With r2SCAN+rVV10 with HSE06 band edges, we obtain for V_Au in Au2 Ba1 S4 Sn1 [No. 20] (remark: further charges may be stable) a transition level above valence band (0/-1) of 0.31 eV and a transition level below conduction band (0/-1) of 1.17 eV. With DFT-r2SCAN, we obtain for the (100) surface of LuCu5 [F-43m] (ending in 2 Cu over Lu) a work function of 4.34 eV. Calculations on the Be1 Hg2 Te3(100) surface [No. 36] (terminated by Hg over Te, from the bulk band edges) with r2SCAN+rVV10 yield an electron affinity of 4.26 eV. Calculations on the C22H18CuLu2N2O18(001) surface [No. 2] (terminated by H (out of HO) over O (out of HO) and CO, from the bulk band edges) with DFT-HSE06 yield an ionization potential of 7.66 eV. With DFT-r2SCAN, we obtain for the orthorhombic BaGeO3(001) surface (terminated by O over Ba, from the bulk band edges) an electron affinity of 1.40 eV. With DFT-r2SCAN, we obtain for the Ba1 F4 Mg1(100) surface [No. 36] (terminated by Ba1 F4 Mg1 over Ba1 F4 Mg1) an outer atoms move out from slab middle (Ba) of -0.08 Å and an outer atoms move out from slab middle (Mg) of -0.16 Å. Calculations on the anti-Ruddlesden-Popper Ba4Sb2O(103) surface [No. 139] (terminated by half a layer of Ba over Sb, from the bulk band edges) with DFT-HSE06 yield an electron affinity of 0.89 eV. With r2SCAN with HSE06 band edges, we obtain for Si on Ga's site in Cu2InGaS4 [I-4] (in the growth that favours it most) a formation energy with Fermi level at valence band top (charge +1) of -0.50 eV and a formation energy with Fermi level at valence band top (charge 0) of 1.15 eV. Calculations on Cu and V on each other's sites in BaCuV2O7 [Pnma] (charge: 0) with DFT-r2SCAN yield an energy to exchange two nearby atoms of 2.71 eV. With r2SCAN with HSE06 band edges, we obtain for H_i in N12 P6 S1 Zn4 [No. 217] a transition level above valence band (+1/-1) of 3.77 eV and a transition level below conduction band (+1/-1) of 2.06 eV. Calculations on hole self-trapping in Mg2 O1 Se1 [No. 59] with DFT-r2SCAN yield a trapping energy of 0.01 eV, a level above valence band of 1.08 eV and a distortion energy of 1.07 eV. Calculations on a configurationally random alloy of Ca0.9Sr0.1MoO4 [No. 88] with DFT-HSE06 yield a gaps to the conduction edge at other points (near k = (0.35, 0.54, 0)) of 5.26 eV. With DFT-HSE06, we obtain for the B_Si-P_Si associate in α-quartz SiO2 a transition level above valence band (+1/0) of 0.74 eV and a transition level below conduction band (+1/0) of 7.04 eV. With DFT-r2SCAN, we obtain for the Ba1 Ga1 Ge1 Rh2(103) surface [No. 107] (terminated by Rh over Ga) a work function of 3.53 eV. With r2SCAN with HSE06 band edges, we obtain for Si on Ga's site in Ca2BiGaO6 [P21/c] (in equilibrium with the phases into which the crystal would decompose) (remark: further charges may be stable) a formation energy with Fermi level in mid gap of 1.16 eV. Calculations on the Ge1 Ir1 Sc1(001) surface [No. 62] (terminated by Sc over Ge) with DFT-r2SCAN yield an outer atoms move out from slab middle (Sc) of -0.21 Å. Calculations on N on S's site in Cu2HgGeSe2S2 [C2] (in the growth that favours it most) with r2SCAN with HSE06 band edges yield a formation energy with Fermi level in mid gap of 2.67 eV. Calculations on neutral V_Nb in weberite-type Gd3NbO7 [No. 63] (μ_Nb at the Nb-rich limit) with DFT-r2SCAN yield a unrelaxed formation energy of 18.60 eV and a change of net moment of 1 μB. With r2SCAN+rVV10, we obtain for the Ba2 La2 Se5(001) surface [No. 64] (terminated by half a layer of Ba2Se over LaSe2) a tensile surface stress averaged over directions of 0.6 N/m. Calculations on the (102) surface of C12H10O2PbS2 [P21/c] (ending in half a plane of H over half a plane of H, half a plane of HC, half a plane of C, half a plane of CS, half a plane of C, half a plane of C, half a plane of O, half a plane of PbH2C2, half a plane of O, half a plane of C, half a plane of C, half a plane of CS, half a plane of C, half a plane of HC, half a plane of H, half a plane of H and H) with r2SCAN+rVV10 yield a filled surface states above valence top of 0.23 eV and a tensile surface stress averaged over directions of 0.2 N/m. Calculations on Se vacancy in HgCd2SeS2 [Cmc21] with r2SCAN+rVV10 with HSE06 band edges (remark: further charges may be stable) yield a transition level above valence band (+2/0) of 0.72 eV and a transition level below conduction band (+2/0) of 0.67 eV. With DFT-r2SCAN, we obtain for the B1 Fe6 Ge2(10-10) surface [No. 189] (terminated by Fe over Ge) a moment within spheres of topmost atoms (Fe) of 2.76 μB. Calculations on the (0001) surface of Sc4RhPt2Zn [R-3m] (ending in half a plane of Zn over Sc) with DFT-r2SCAN yield a work function of 3.40 eV. With r2SCAN with HSE06 band edges, we obtain for Cr on Ge's site in BeGeN2 [Pna21] a transition level above valence band (+2/+1) of 0.56 eV, a transition level below conduction band (+2/+1) of 4.46 eV, a transition level above valence band (+1/0) of 1.22 eV, a transition level below conduction band (+1/0) of 3.81 eV, a transition level above valence band (0/-1) of 3.43 eV and a transition level below conduction band (0/-1) of 1.60 eV. With DFT-HSE06, we obtain for H_i in ordered Mg0.5Cd0.5Te [No. 31] a transition level above valence band (+1/-1) of 1.28 eV and a transition level below conduction band (+1/-1) of 1.08 eV. Calculations on Li_Cd in Cd2 S1 Se2 Zn1 [No. 36] with DFT-HSE06 (remark: further charges may be stable) yield a transition level above valence band (0/-1) of 0.09 eV and a transition level below conduction band (0/-1) of 1.93 eV. Calculations on Cr2 Te3 [No. 163] with DFT-r2SCAN yield a nearest neighbours (Cr–Te) of 2.73 Å. Calculations on V_Na in F1 Na1 O4 P1 Y1 [No. 12] (at the chemical potential limit most favorable to the defect) with r2SCAN with HSE06 band edges (remark: further charges may be stable) yield a formation energy with Fermi level at valence band top (charge 0) of 1.41 eV and a formation energy with Fermi level at valence band top (charge -1) of 3.03 eV. Calculations on the y-Y2Si2O7(12-1) surface (terminated by 2 O over 2 O and O, from the bulk band edges) with DFT-r2SCAN yield an electron affinity of 2.79 eV. With r2SCAN with HSE06 band edges, we obtain for F_O in Ga2 Ge2 O8 Sr1 [No. 14] (Wyckoff position 4e (0.42, 0.2, 0.58), at the chemical potential limit most favorable to the defect) a formation energy with Fermi level at valence band top (charge +1) of -1.93 eV and a formation energy with Fermi level at valence band top (charge -1) of 6.07 eV. Calculations on Cu vacancy in La3CuO2S3 [Pnma] with r2SCAN with HSE06 band edges (remark: further charges may be stable) yield a transition level above valence band (0/-1) of 0.12 eV and a transition level below conduction band (0/-1) of 1.71 eV. With DFT-r2SCAN, we obtain for the V_Sb-H_i associate in zinc-blende GaSb [No. 216] (remark: v_Sb–H_i can rearrange into a lower defect; v_Sb(-1) can rearrange into a lower defect; v_Sb can rearrange into a lower defect) a binding energy (positive if they attract) (v_Sb(-1) + H_i(+1) → v_Sb–H_i(0)) of 1.72 eV.